Formula & Space group & Theory & Remark & Result & measured \\
\hline
MoRe3 & I4/mmm & MACE-MPA-0 (machine-learned potential) & - & formation energy per atom 0.14 eV per atom & - \\
AgCl & F-43m & PBE & doubtful & static dielectric constant κ 7.5 & AgCl (Fm-3m): static permittivity 11.1 \\